| Formula | Symmetry | System | Theory | Remark | Result |
|---|---|---|---|---|---|
| Pt3Pd2 | I4/mmm | (110) surface, 7.8 Å film | r2SCAN | - | electronic DOS in a window of about ±0.2 eV centered on the Fermi energy 1.626 states/eV per atom |
| cadmium germanium nitride | - | (010) surface slab, thickness ≈ 14 Å, indices referred to the ordered cell, Zn substituted for the outermost Cd | HISS | - | valence band maximum below the vacuum level 7.31 eV |
| V$_{12}$NiSi$_{3}$ | #47 | neutral antisite Si on the vanadium sublattice (Si$_\text{V}$) (site 1 of 5), 32-atom simulation cell, with respect to the elemental phases | HSE06 | doubtful: it includes the strain energy of another functional's geometry | energy of formation -0.91 eV |
| MgYScPd$_{3}$ | #139 | - | PBEsol | - | longitudinal sound velocity v$_{l}$ (polycrystalline) 4.537 km s⁻¹; polycrystalline transverse sound velocity 2.132 km s⁻¹; Debye temperature from elastic wave velocities 272.5 K |
| tugtupite (Na$_{4}$BeAlSi$_{4}$O$_{12}$Cl) | - | Mg incorporated on the Na sublattice (Mg$_\text{Na}$), 1 of 8 replaced | r2SCAN | - | cell parameter a 8.595 Å; unit-cell parameter c 8.859 Å; mean distance between the dopant and its 5 nearest neighbours 2.197 Å; ΔV/V (per-atom volumes) -0.759 % |
| TiRhCoSn | F-43m | (110) surface, 4.4 Å film | r2SCAN | not the ground state; doubtful: the cells may be in different spin or electronic states, so their differences needn't come from the stated change | magnetic moment 0.11 μ_B/atom |
| La$_{2}$RhSn$_{4}$ | #38 | (110) surface, 8.1 Å thick layer | PET-OMat-S (machine-learned potential) | - | surface energy per unit area 0.80 J/m2 |
| Ba$_{4}$SbTe$_{2}$Br | #139 | (100) surface, 3.4 Å thick layer | HSE06 | - | calculated band gap 1.41 eV |
| LiZn$_{2}$GaSe$_{4}$ | #121 | Ti incorporated on the Ga sublattice (Ti$_\text{Ga}$), 1 of 4 replaced | PBEsol | - | energy of substitution -0.11 eV |
| HfZrIr$_{3}$W | #160 | - | r2SCAN | - | mean atomic volume 17.0 Å3/atom |
| Cu$_{4}$Al | #87 | (110) surface, 12.2 Å thick layer | r2SCAN | - | surface energy per unit area 1.94 J/m2 |
| RbTlI$_{2}$ | #166 | - | r2SCAN | - | cell parameter a 5.110 Å; unit-cell parameter c 25.07 Å; density 4.776 g/cc; average distance from each atom to its closest neighbor 3.588 Å; shortest interatomic distance 3.560 Å |
| Ta$_{2}$Co$_{3}$Cu$_{3}$ | #8 | - | LDA | - | electronic DOS in a window of about ±0.2 eV centered on the Fermi energy 0.471 states/eV per atom |
| Fe$_{10}$GaSn$_{5}$ | #71 | - | r2SCAN | doubtful: it includes the strain energy of another functional's geometry | alloy formation enthalpy from the Cmmm parent compounds Fe$_{5}$Ga$_{3}$ and Fe$_{5}$Sn$_{3}$ -9.553 meV per atom |
| Ti$_{5}$RhSb$_{2}$ | #140 | (101) surface, 11.5 Å thick layer | r2SCAN | - | electronic DOS in a window of about ±0.2 eV centered on the Fermi energy 1.109 states/eV per atom |
| Ga$_{3}$AlNAs$_{3}$ | #6 | neutral missing Ga atom (V$_\text{Ga}$) (site 3 of 3), 32-atom supercell | r2SCAN | doubtful: the result may have an error that comes from the set-up or the analysis | mean outward relaxation of the nearest neighbours around the defect 0.406 Å |
| ScAl5N6 | P31m | (10-10) surface, 14.3 Å film | HISS | - | calculated direct band gap 5.076 eV |
| Au$_{2}$Ag$_{5}$Zn$_{4}$ | #12 | Ga incorporated on the Zn sublattice (Ga$_\text{Zn}$) (next to 7 Ag, 2 Au and 3 Zn), 1 of 12 replaced | SevenNet-l3i5 (machine-learned potential) | - | energy of substitution 0.10 eV |
| Ca2IrRh3 | R-3m | neutral Ir vacancy, 24-atom cell, from the pure elements | HSE06 | doubtful: it includes the strain energy of another functional's geometry | energy of formation 1.37 eV |
| Mg$_{3}$YCu$_{8}$ | #8 | neutral missing Cu atom (V$_\text{Cu}$) (site 2 of 4), 36-atom supercell | PBEsol | - | electronic DOS in a window of about ±0.4 eV centered on the Fermi energy 0.468 states/eV per atom |
| V$_{15}$Ru | #221 | Fe incorporated on the vanadium sublattice (Fe$_\text{V}$) (site 4 of 4), 1 of 30 replaced | MACE-MPA-0 (machine-learned potential) | - | energy of substitution -0.26 eV |
| VSnPt$_{2}$Se$_{8}$ | #12 | two-dimensional structure, 1 layer thick | PBEsol+DMFT | - | maximum dynamically screened moment of a d shell in the paramagnetic state 1.180 μ_B; maximum equal-time d-shell moment 2.041 μ_B; quasiparticle mass renormalization 1.845 |
| rock-salt indium(III) arsenide | #225 | Ge incorporated on the As sublattice (Ge$_\text{As}$), 1 of 16 replaced | OFR2 | doubtful: it includes the strain energy of another functional's geometry | energy of substitution 0.70 eV |
| MgZn$_{3}$Se$_{3}$Te | #156 | (11$\bar{2}$0) surface, 8.2 Å thick layer | r2SCAN | - | calculated band gap 2.47 eV |